DFT results

At the r2SCAN+D3(BJ)-ATM level, CsVOBr3Cl in P1 (remark: doubtful: it includes the strain energy of another functional's geometry) shows a ΔH_mix relative to CsVOCl4 (C2) and CsVOBr4 (C2) of -0.256 meV atom⁻¹.